| Compound | Space group | Method | Formation energy [eV per atom] |
|---|---|---|---|
| scandium zirconium phosphide ScZrP2 | P4/mmm | r2SCAN+SOC | -1.64 |
| chalcopyrite BCuSe2 | I-42d | DFT (PBEsol) | -0.13 |
| AsB7N6 | R3m | PET-OMat-S (machine-learned potential) | -0.82 |
| CsIN3Rb | P4212 | PET-MAD-S 1.6 (machine-learned potential) | -0.79 |